Computed values

CH3CH(CH3)CH3 adsorbate on the mixed molybdenum/nitrogen termination of beta-Mo2N(001); rev-vdW-DF2 (remark: this method missed its lab check on binding energies); Gibbs adsorption energy within the harmonic approximation at 200 °C and 10 Pa 0.57 eV; Gibbs adsorption energy within the harmonic approximation at 300 °C and 10 Pa 0.80 eV; Gibbs adsorption energy within the harmonic approximation at 400 °C and 10 Pa 1.02 eV
the gas-phase dissociation Hf(SH) → Hf + SH; ωB97M-V//ωB97X-D3(BJ) (remark: not checked against measurements; an atom's spin-orbit lowering may be too small; the neutral has a lower form); BDE at 0 K 3.76 eV